Within DFT-r2SCAN, RbF₂ [No. 139] (remark: doubtful: the average over energy may be far from the value at the Fermi level itself, and can even change the other way) is found to have a density of states within about 0.4 eV of the Fermi energy of 0.868 states/eV per atom.

Within DFT-r2SCAN, Mg3Ca [Fm-3m] is found to have a volume per atom of 26.0 Å3/atom.

La₆Sn₂ON [No. 225] was studied in BLYP, where its calculated VBM–CBM gap equals 0.00 eV.

Mg₃BeSeTe₃ [No. 25] was studied in PBEsol+D3 (remark: doubtful: it includes the strain energy of another functional's geometry), where its ΔE_f equals -0.75 eV per atom.